DFT results

* orthorhombic AuGaSe2 [Pna21], (100)-oriented surface, t_film = 10.1 Å: DFT-HSE06 ionization potential 5.89 eV
* orthorhombic BaMg2O3 [Immm], (100)-oriented surface, t_film = 7.1 Å: DFT-PBEsol ionization potential 4.50 eV
* scheelite CaWO4, (101)-oriented surface, t_film = 4.7 Å: DFT-HSE06 ionization potential 8.31 eV
* monoclinic WMo2Se3Te3 [Cm], free-standing 2D crystal, 2-layer: HSE06+D3 (remark: doubtful) ionization potential 4.90 eV